Computed values

Compound  System  Method  Remark  Segregation energy from the eighth atomic layer to the sixth atomic layer (negative if favourable) [eV]
α phase of the clean GaAs(001)-c(4×4) surface  neutral Sb atom on As's site, in-plane supercell area 1.28 nm²  RPBE//r2SCAN+rVV10  r2SCAN+rVV10 missed its lab check  0.00